DFT-r2SCAN predicts that Al3 Fe6 Si1 V2 (Cmmm) has a mean separation ⟨d⟩ between vanadium and its 8 closest neighbors of 2.405 angstrom.
DFT-r2SCAN predicts that Nb2 Ru2 Ta1 V3 (Fmmm) has a mean separation ⟨d⟩ between vanadium and its 8 closest neighbors of 2.689 angstrom.